## LaCoSn (P4/nmm)
r2SCAN results
remark: doubtful
E_f: -0.52 eV atom⁻¹